Compound & Case & Method & Remark & Isotropic hyperfine constant a(²⁹Si) [MHz] & ²⁹Si anisotropic hyperfine parameter b (with A∥ = a + 2b) [MHz] \\
\hline
4H-silicon carbide & vanadium substituting for Si next to a C monovacancy, 4H polytype, charge +2, spin 1/2, on the hexagonal site of C and the quasi-cubic site of Si, about Cs symmetry, nucleus: Si with 4 C at 1.88 to 1.91 Å, 3.31 Å from the atom with the most spin & r²SCAN on HSE06 geometries & the isotropic part lacks core polarization & -29.8 & -2.02 \\